First-principles data

| Formula | Symmetry | System | Theory | Result |
|---|---|---|---|---|
| Ta$_{2}$AlGa$_{3}$Sb$_{2}$O$_{16}$ | P2, No. 3 | - | r²SCAN | formation energy -2.3 eV/atom |
| Ca12Si3O16(OH)4 | P-4 | - | GGA-PBEsol | formation energy -2.8 eV/atom |
| Ga$_{3}$Cd$_{2}$As$_{3}$Se$_{2}$ | Imm2, No. 44 | - | r2SCAN+rVV10 | energy above competing phases 30 meV/atom |
| UCaB$_{4}$C$_{4}$ | P4/mnc, No. 128 | (001) slab | r²SCAN | adsorption energy of whole CH4 in r2SCAN -0.23 eV |
| Pd$_{2}$MnBa$_{2}$ | P$\bar{3}$m1, No. 164 | - | r²SCAN | volume 34 Å³/atom |
| GaCo$_{3}$Ta$_{2}$ | P6$_{3}$/mmc, No. 194 | - | r²SCAN | root-mean-square Fermi velocity 2.51 10⁵ m/s; plasma frequency along a 2.34 eV; plasma frequency along b 2.34 eV; plasma frequency along c 3.69 eV |
| Hf$_{2}$Eu$_{2}$O$_{7}$ | Fd$\bar{3}$m, No. 227 | ion: H, by: interstitial, directions: 1 | HSE06 (on a learned potential's structures, which DFT didn't relax again where its forces were small, with any size correction from that potential's own relaxations, and in HSE06's lattice) | migration barrier for interstitial H along the easiest path, by HSE06 0.39 eV |
| WLa$_{2}$O$_{6}$ | P2$_{1}$2$_{1}$2$_{1}$, No. 19 | - | r2SCAN+U | theoretical least direct gap 3.89 eV |